Compound & Symmetry & Case & Theory & Remark & Result \\
\hline
MgZrPdCu & F-43m & (110) surface plane, 11.3-Å-thick slab & DFT-LDA & doubtful: it includes the strain energy of another functional's geometry & γ_surf 1.60 J/m^2 \\
CdSiSb2 & - & (110) film, about 9 Å thick (on the ordered crystal's own axes), with Bi for the outermost Sb & DFT (PBEsol) & - & average nearest-neighbour interatomic distance 2.633 Å; vertical height h between the lowest and highest atoms 8.048 Å; substituent–host NN distance in the slab 2.574 Å \\